* cubic Pd1 Sc1 Te1 (space group F4̄3m): r²SCAN density 7.02 g/cm³, energy above competing phases 322 meV/atom, cohesive energy 4.33 eV/atom, states at Fermi level 0.78 per eV per atom